crystal, symmetry, theory, result
MnNi9Ga2, P4/mmm, r²SCAN, Mn atomic magnetic moment μ(Mn) 3.52 μB; Ga atomic magnetic moment μ(Ga) -0.04 μB
Hf2ZnAl3, R-3m, r²SCAN, average Hf Bader charge 0.95 e; average Zn Bader charge -1.49 e; average Al Bader charge -0.13 e
Rb2GaNp3O12, C2/m, r2SCAN+U, unsigned quadrupole coupling constant (QCC) of Ga 7.23 MHz; highest Ga NQR frequency 3.67 MHz
TaMo5, C2/m, r²SCAN, product of resistivity and electron mean free path along the least favourable axis 8.60 ×10⁻¹⁶ Ω m²
Ca2CoRu3Si4, P-4m2, r²SCAN, interband ε2 at 0.5 eV 40; interband ε2 at 0.75 eV 33; interband ε2 at 1 eV 35; interband ε2 at 1.25 eV 20; interband ε2 at 1.5 eV 17; interband ε2 at 2 eV 15
EuCrAmSnO6, F-43m, r2SCAN+U, interband ε2 at 3 eV 0.51; interband ε2 at 5 eV 2.6
Ti5Pd5Pt2, C2/m, r²SCAN, distance between the nearest titanium and platinum atoms 2.61 Å; distance between the nearest titanium and palladium atoms 2.64 Å
Zr2NiCu3Si4, P-4m2, r²SCAN, volume 14.1 A^3/atom
GaTiSbO6, P42nm, r²SCAN, ΔHf -2.29 eV/atom
Cs3AlTi2O7, C2/c, r²SCAN, energy spacing of the two uppermost valence bands 0.00 eV
ordered Cs0.625K0.375Cl, R-3m, r2SCAN+rVV10, energy spacing of the two uppermost valence bands 0.00 eV
SrY8, Fmmm, r²SCAN, "plasma energy 1.89 eV; vF,rms 2.17 ×10⁵ m/s; ρ·λ 32.4 ×10⁻¹⁶ Ω m²; ωp,min 1.56 eV; Drude plasma energy (maximum over directions) 2.37 eV; resistivity scaling figure of merit ρλ for the best axis 22.4 ×10⁻¹⁶ Ω m²"
La2IrPdP2, P-6m2, r²SCAN, Vzz(La) -5.35 ×10²¹ V/m²; EFG asymmetry (La) 0.00; unsigned quadrupole coupling constant (QCC) of La 26.6 MHz; highest La NQR frequency 5.71 MHz
C10H16FeN6O2, Cc, r2SCAN+rVV10, energy spacing of the two uppermost valence bands 0.00 eV
Y2Ni3Zn, Fmmm, r²SCAN, ⟨V_Bader⟩(Y) 15.4 Å^3; ⟨V_Bader⟩(Ni) 19.0 Å^3; ⟨V_Bader⟩(Zn) 18.4 Å^3
Ra3MnTa2O9, P-3m1, r2SCAN+U, ΔHf -3.17 eV/atom
MnHfF6, Fm-3m, r2SCAN+U, ΔHf -3.67 eV/atom
CuAuGa, P4_2/mmc, r²SCAN, "absorption cross section per particle volume (C_abs/V) for a small sphere immersed in water, 400 to 700 nm 17 μm²/μm³; absorption cross section per particle volume (C_abs/V) for a small sphere immersed in water, 700 to 1350 nm 4.8 μm²/μm³"
RaAm(PO4)2, C2/c, r²SCAN, magnitude of ms(Am) with SOC 4.58 μB; total ms (with SOC) 4.83 μB per formula unit
Cu2MgSiSeS3, Cm, r²SCAN, average Cu Bader charge 0.50 e; average Mg Bader charge 1.67 e; average Si Bader charge 2.53 e; average Se Bader charge -1.18 e; average S Bader charge -1.34 e
SrPtSn2Ge, I4mm, r²SCAN, Vzz(Ge) -9.72 ×10²¹ V/m²; EFG asymmetry (Ge) 0.00; unsigned quadrupole coupling constant (QCC) of Ge 46.1 MHz; highest Ge NQR frequency 7.68 MHz
ordered Sr0.5Ca0.5HfO3, Imm2, r²SCAN, elastic stiffness C44 86.8 GPa; elastic stiffness C55 75.5 GPa; elastic stiffness C66 87.3 GPa
MgAu2, C2/m, r²SCAN, Vzz(Mg) 0.34 ×10²¹ V/m²; EFG asymmetry (Mg) 0.90; unsigned quadrupole coupling constant (QCC) of Mg 1.65 MHz; highest Mg NQR frequency 0.444 MHz
CaGdCuTe3, Cmcm, r2SCAN+rVV10, ΔHf -1.33 eV/atom
Ti2Rh3Ir3, Pmmm, r²SCAN, distance between the nearest rhodium and iridium atoms 2.71 Å; nearest-neighbour spacing d(Rh–Rh) 2.71 Å; distance between the nearest titanium and iridium atoms 2.71 Å
ScMnGa, Imma, r²SCAN, maximum local spin magnetic moment μ_spin within a sphere 3.50 μB; mean spin-splitting energy over the uppermost 1 eV of the occupied bands 0.202 eV; splitting between spin-up and spin-down bands averaged over the bottom 1 eV of empty states 0.16 eV; largest transport spin polarization 52 %; energy of the lowest competing magnetic order relative to the lowest altermagnetic order 35 meV per magnetic atom
PtCu2Al6, Immm, r²SCAN, reflectance (λ = 450 nm) 39 %; reflectance (λ = 550 nm) 45 %; reflectance (λ = 633 nm) 79 %; reflectance (λ = 650 nm) 82 %
Cs2LiVSe4, Fddd, HSE, calculated band-gap energy 2.03 eV
YPd15Sn4, P4/mmm, r²SCAN, interband ε2 at 3 eV 13; interband ε2 at 5 eV 6.8
Sc2ZnGa3, P3m1, r²SCAN, ε1 at 633 nm 1.4; imaginary permittivity ε″ at 633 nm 25
Y2IrAuIn4, Amm2, r²SCAN, volume 22.3 A^3/atom
Mg2FeO2(BO3), Pbam, r2SCAN+U, hole eff. mass (c direction) 0.70 mₑ; hole effective mass along [100] 22 mₑ